formula	system	theory	remark	result
HfF₄(100) carrying one additional HfF₄ formula unit	reaction Hf* + 4 F* + 2 HCOOH(g) → HfF2(HCOO)2(g) + 2 HF(g) at the added Hf atom (originally bonded to 6 F), simulation cell with a 1.52 nm² cross-section parallel to the surface	RPBE//r²SCAN+rVV10	r2SCAN+rVV10 missed its lab check on which materials etch	ΔE_overall per atom removed 0.66 eV
amorphous In-Ga-O with In:Ga = 1:5	Ga atom (bonded to 5 O; 3.20 Å from the defect) at interstitial H (charge -1; as H on metal; nearest metals Ga at 1.6 Å, Ga at 1.7 Å, Ga at 2.7 Å, Ga at 3.1 Å and Ga at 3.1 Å)	HSE06 on r²SCAN geometries	such values missed their lab check; a learned potential made the glass; usually not the lowest form at this charge	quadrupole interaction constant C_Q of the ⁷¹Ga nucleus 15.7 MHz
the aqueous cleavage of the Si-Si bond of SiH(OH)-Si on an edge of a ten-atom cage cut from silicon and capped with H, as on a (100) face (a cluster model of silicon) by HF2⁻ with NH4⁺	3 further explicit waters, etchant at 1 mol/L, its parts already together, associative path	r²SCAN-D4/SMD//B3LYP-D4	this method missed its lab check	free energy of the product complex with respect to the isolated reactants at 25 °C -52.7 kJ/mol
α-cristobalite SiO2(101) with 4.9 single silanols per nm²	band of the torsion of OH bonded to Si (one mode per cell) at the reacting site before the step O-HfBr3* + NH3 → O-HfBr2(NH2)* + HBr (earlier: HfBr4 binds at O-H and loses Br as HBr), 1.6 nm² cell	DFT-PBEsol	such values missed their lab check in r2SCAN+rVV10	harmonic vibrational wavenumber ν̃ 512 1/cm